Calculated properties

Calculations on Pt2CuSrO6 (Cmmm) with r2SCAN+U yield a compression modulus of 186 GPa. With r2SCAN+rVV10, we obtain for InBiSe2 (P4/mmm) a compression modulus of 60 GPa. With r2SCAN+U, we obtain for FeAlBP3O12 (P-6) a compression modulus of 82 GPa. Calculations on PdLiH3 (R-3c) with r²SCAN yield a compression modulus of 66 GPa.